Computed values

Q: What does HSE06 hybrid DFT give for hafnon (hafnium silicate) (under biaxial strain of +2% in the (110) plane)?
A: The frequency of the lowest Γ-point optical mode (negative values denote imaginary frequencies) is 140.6 cm⁻¹.

Task: estimate the OFR2 result for rhombohedral Mg3AlGaO6 in R3m, #160.
Answer: atomic volume 11 Å3/atom